Computed values

## [Ce(C8H4O4)(H2O)8]⁺ cation in water, tricapped trigonal prismatic, doublet, ligand bound by 1 carboxyl O; ligand, in any protonation state: phthalate
B3LYP-D4/C-PCM with no outer waters results
Ce–O_carboxyl bond distance: 2.439 Å
shortest Ce–OH2 bond length: 2.587 Å
longest Ce–OH2 bond length: 2.688 Å